First-principles data

Compound & Space group & System & Theory & Remark & Isotropic hyperfine coupling constant of ¹⁸¹Ta [MHz] \\
\hline
ordered Hf0.5Zr0.5O2 & No. 7 & substitutional Al on the Zr site paired with substitutional Ta on the Hf site (AlZr–TaHf), polar orthorhombic phase, Hf and Zr in alternate (001) planes, charge -1, spin 1/2, about C1 symmetry, nucleus: Ta with 7 O at 2.01 to 2.29 Å, part of the defect and with the most spin & PBEsol on HSE06 geometries & transition-metal guests' couplings missed their lab check; much of the isotropic part may be the PAW potential's error; the PAW potential made test molecules' isotropic parts too large; the orbital term is left out, and may be large; the isotropic part lacks core polarization & -264 \\
baddeleyite (zirconium dioxide) & - & substitutional Cl on the O site paired with substitutional Ta on the Zr site (ClO–TaZr), charge +1, spin 1/2, on the O site with 3 Zr at a mean 2.09 Å, about C1 symmetry, nucleus: Ta with 6 O at 2.03 to 2.20 Å and 1 Cl at 2.37 Å, part of the defect and with the most spin & PBEsol on HSE06 geometries & transition-metal guests' couplings missed their lab check; much of the isotropic part may be the PAW potential's error; the PAW potential made test molecules' isotropic parts too large; the orbital term is left out, and may be large; the isotropic part lacks core polarization & -226 \\